Crystal; System; Theory; Remark; Φ at 10.5 adsorbates per nm² [eV]; Adsorbate Bader charge, averaged over the adlayer, at 10.5 adsorbates/nm² [e]
CH3* on Si-terminated tetragonal WSi2(112); slab cell with a surface area of 1.24 nm²; rev-vdW-DF2; "the surface itself rearranges; may be far too high, as forms that rebuild the surface were set aside"; 3.83; -0.67